Calculated properties

According to DFT-PBE, the (110) surface of tetragonal tungsten monoboride (4.4-Å-thick slab) has a γ_surf of 2.40 J/m².

According to CHGNet 0.3.0 (machine-learned potential), the (0001) surface of β-silicon nitride (7.3-Å-thick slab) has a γ_surf of 2.26 J/m². Experiment gives Si3N4 (phase not stated) a mean surface energy of 1.8 J/m² (clean powder).

At the DFT-PBEsol level, the (11-20) surface of MoSiC2 [P3m1] (7.7-Å-thick slab) shows a γ_surf of 2.17 J/m².

According to DFT-PBEsol, the (11-20) surface of TiP-type zirconium monoarsenide [P63/mmc] (3.8-Å-thick slab) has a γ_surf of 1.29 J/m².

At the SevenNet-l3i5 (machine-learned potential) level, the (100) surface of CdBaPF [P4/nmm] (8.6-Å-thick slab) shows a γ_surf of 0.48 J/m².

According to DFT-PBEsol, the (11-20) surface of Co3Ge2 [P-6m2] (3.9-Å-thick slab) has a γ_surf of 1.62 J/m².

According to DFT-PBEsol, the (001) surface of δ′-dititanium nitride (11.0-Å-thick slab) has a γ_surf of 2.15 J/m².

At the DFT-PBE level, the (11-20) surface of aluminum nitride (7.8-Å-thick slab) shows a γ_surf of 2.22 J/m².

At the WC level, the (110) surface of boron antimonide [F-43m] (9.2-Å-thick slab) (remark: doubtful: it includes the strain energy of another functional's geometry) shows a γ_surf of 1.37 J/m².

According to WC, the (100) surface of orthorhombic SnAg3 (9.6-Å-thick slab) (remark: doubtful: it includes the strain energy of another functional's geometry) has a γ_surf of 0.73 J/m².

According to DFT-PBEsol, the (100) surface of calcium diazenide [I4/mmm] (5.4-Å-thick slab) (remark: doubtful: it includes the strain energy of another functional's geometry) has a γ_surf of 0.67 J/m².

At the PBE+rVV10L level, the (110) surface of Heusler SnMgNi2 (12.9-Å-thick slab) (remark: doubtful: it includes the strain energy of another functional's geometry) shows a γ_surf of 1.21 J/m².

At the SevenNet-l3i5 (machine-learned potential) level, the (110) surface of In2Sc3N5 [I4/mmm] (9.1-Å-thick slab) shows a γ_surf of 0.85 J/m².

At the PET-OMat-S (machine-learned potential) level, the (11-20) surface of WSiC2 [P63mc] (6.2-Å-thick slab) shows a γ_surf of 1.95 J/m².

At the DFT-PBE level, the (110) surface of LiPS3 [C2/m] (11.3-Å-thick slab) shows a γ_surf of 0.04 J/m².

According to PET-MAD-S 1.6 (machine-learned potential), the (10-11) surface of ilmenite sodium antimonate [R-3] (4.5-Å-thick slab) has a γ_surf of 0.99 J/m².

According to DFT-PBE, the (110) surface of ZrTiSi4 [F222] (8.6 Å film) has a γ_surf of 1.98 J/m².

According to WC, the (001) surface of Nb [Im-3m] (8.2 Å film) (remark: doubtful: it includes the strain energy of another functional's geometry) has a γ_surf of 2.58 J/m². Experiment gives Nb (Im-3m) a mean surface energy of 2.21 J/m² (at melting point, in vacuum, zero creep).

At the revPBE level, the (110) surface of CsCl-type LiAg [Pm-3m] (13.4 Å film) shows a γ_surf of 0.63 J/m².

At the DFT-PBE level, the (11-20) surface of LaY [R3m] (7.4 Å film) shows a γ_surf of 0.90 J/m².

According to WC, the (010) surface of GST [Cm] (12.0-Å-thick slab) (remark: doubtful: it includes the strain energy of another functional's geometry) has a γ_surf of 0.27 J/m².

At the DFT-PBE level, the (11-20) surface of GaInAs2 [P3m1] (6.3-Å-thick slab) shows a γ_surf of 0.42 J/m².

According to DFT-PBEsol, the (100) surface of TaNb3S8 [Cmmm] (12.7 Å film) has a γ_surf of 0.49 J/m².

According to DFT-PBEsol, the (100) surface of WGeSi [I4mm] (4.9-Å-thick slab) has a γ_surf of 2.42 J/m².

At the MACE-MPA-0 (machine-learned potential) level, the (010) surface of InAl3N4 [Cm] (8.0-Å-thick slab) shows a γ_surf of 1.67 J/m².

According to PET-OMAD-S (machine-learned potential), the (100) surface of ε-SnCu3 [Pmmn] (4.3-Å-thick slab) has a γ_surf of 1.02 J/m².

At the PET-OMat-S (machine-learned potential) level, the (001) surface of FeAs4 [C2/c] (8.9-Å-thick slab) shows a γ_surf of 0.56 J/m².

At the DFT (LDA) level, the (100) surface of HfPtGe2 [Pmn21] (7.7 Å film) (remark: doubtful: it includes the strain energy of another functional's geometry) shows a γ_surf of 1.72 J/m².

According to DFT (LDA), the (001) surface of MgO [Fm-3m] (8.4 Å film) has a γ_surf of 1.27 J/m². In the lab, the (001) surface of MgO (Fm-3m) shows a surface energy of 1.2 J/m² ((001) face, extrapolated to 0 K).

At the SevenNet-0 (machine-learned potential) level, the (100) surface of NiFeGeSi [P21] (9.1-Å-thick slab) shows a γ_surf of 0.75 J/m².

According to DFT (r2SCAN), the (001) surface of cubic niobium carbide (13.5-Å-thick slab) has a γ_surf of 1.47 J/m². In the lab, NbC (Fm-3m) shows a mean surface energy of 2.35 J/m².

According to vdW-DF-C09, the (11-20) surface of SnGeSeTe [R3m] (14.9-Å-thick slab) (remark: doubtful: it includes the strain energy of another functional's geometry) has a γ_surf of 0.56 J/m².